Calculated properties

[GLLB-SC] ordered Mg₀.₅Zn₀.₅O in P3m1, trigonal, (0001) in-plane biaxial strain of +1%: calculated band gap = 3.95 eV [experiment: Mg0.5Zn0.5O (alloy): band gap = 4.5 eV (film)]
[DFT-r2SCAN] CsAlMo₂O₈ in P-3m1, trigonal (remark: doubtful: it includes the strain energy of another functional's geometry): formation energy = -2.51 eV/atom